Calculations on PbPdS [P213] with r²SCAN+rVV10 yield a volume of 20.4 Å³ per atom.